Computed values

When the GaSb0.625P0.375/Al0.875In0.125P heterojunction (substrate: GaAs(001)) is calculated with HSE06 with spin–orbit coupling, the electron barrier from the first layer into the second is -0.474 eV, the hole barrier from the first layer into the second is 1.50 eV, the theoretical first layer's gap is 0.919 eV and the theoretical second layer's gap is 1.95 eV.
We ran r2SCAN+rVV10 with HSE06 band edges on Fm-3m BaS(100) with a Pm-3m CsCl(110) overlayer and found that its valence offset (film less substrate) is -1.88 eV and its conduction offset (film less substrate) is 1.64 eV.
When Fm-3m NdTe(100) grown on Fm-3m CaO(100) is calculated with r2SCAN+rVV10 (remark: this method failed a lab check: work of separation), the work of separation is 0.502 J/m².
When R3c BiAlO3(11-20) with a Fm-3m BaF2(110) overlayer is calculated with r2SCAN+rVV10 with HSE06 band edges, the valence offset (film less substrate) is -2.38 eV and the conduction offset (film less substrate) is 2.78 eV.
We ran r2SCAN+rVV10 on Pm-3m Ti3InN(100) grown on Fm-3m SrS(100) (remark: this method failed a lab check: work of separation) and found that its work of separation is 1.21 J/m².
When P-3m1 BaMg2Bi2(0001) with a Fm-3m Li2O(111) overlayer is calculated with r2SCAN+rVV10 with HSE06 band edges, the valence offset (film less substrate) is -3.09 eV and the conduction offset (film less substrate) is 3.01 eV.
We ran r2SCAN+rVV10 on Pnma CaSc2O4(100) grown on P63mc Al4SiC4(10-10) and found that its work of separation is 1.54 J/m², its shortest distance across is 1.76 Å and its interface dipole is -2.07 eV.
When Amm2 BaTiO3(100) with a Fm-3m NaI(100) overlayer is calculated with r2SCAN+rVV10 with HSE06 band edges, the valence offset (film less substrate) is 1.65 eV and the conduction offset (film less substrate) is 2.60 eV.
We ran GGA-PBEsol on VCr2C2 in Cmcm and found that its formation energy is -0.3 eV per atom.
When a C49-TiSi2/GaAs(110) Schottky contact is calculated with r2SCAN with HSE06 band edges (remark: this method failed a lab check: a barrier's change between two contacts on one III–V crystal; this method failed a lab check: a barrier's change between two nitrides or other such compounds on Si or Ge), the electron barrier is 0.373 eV and the hole barrier is 0.853 eV.
When monolayer antimonene on TiC(100) is calculated with r2SCAN+rVV10, the unrelaxed work of separation is 0.574 J/m², the spacing is 2.81 Å, the work function of the contact is 4.63 eV and the change of vacuum level on adding the sheet is -0.329 eV.
We ran r2SCAN+rVV10 on Rh(111) on ZrN(110) (rock salt structure) and found that its work of separation is 3.82 J/m², its work of adhesion (at most twice the metal's surface energy) is 3.82 J/m², its contact angle is 64.5 degrees and its spacing is 2.14 Å.
We ran r2SCAN+rVV10 with HSE06 band edges on F-43m GaP(110) with a Fm-3m NaCl(100) overlayer, coincidence cell 2 and found that its valence offset (film less substrate) is -3.01 eV and its conduction offset (film less substrate) is 1.47 eV.
We ran r2SCAN+rVV10 on F-43m ScPdSb(110) grown on I-42m Cu2HgGeS4(110) and found that its work of separation is 1.81 J/m², its shortest distance across is 2.43 Å and its interface dipole is -1.34 eV.
When WSSe on WS2 is calculated with r2SCAN+rVV10 with HSE06 band edges, the electron barrier from the lower sheet into the upper is 0.466 eV.
When F-43m CdSe(100) on Pm-3m KZnF3(100) is calculated with r2SCAN+rVV10, the work of separation is 0.553 J/m², the shortest distance across is 2.35 Å and the interface dipole is 0.444 eV.